{"formula": "Au5Rh3Ta4", "sg": "Cm, No. 8", "xc": "r²SCAN", "density [g/cm³]": 16.99, "mean distance to the nearest neighbour [Å]": 2.706, "lattice constant a [Å]": 7.679, "lattice constant b [Å]": 8.249, "lattice constant c [Å]": 6.514, "β of the conventional cell [°]": 107.1}
{"formula": "Al2RbKS4", "sg": "Pm, No. 6", "xc": "SevenNet-0 (machine-learned potential)", "highest zone-centre vibration of the computed cell [cm⁻¹]": 488.2}
{"formula": "InCd2KSe2S2", "sg": "Fmm2, No. 42", "xc": "GGA-PBEsol", "remark": "doubtful", "static dielectric constant": 10.1}
{"formula": "V2Mg2IBr7", "sg": "Cm, No. 8", "xc": "HISS", "remark": "not the ground state", "largest spin moment on one atom [μB]": 2.738}